First-principles data

Al2 Ga1 N4 Y1 (Cm)
functional: PBEsol
mean electron mass: 0.24 electron masses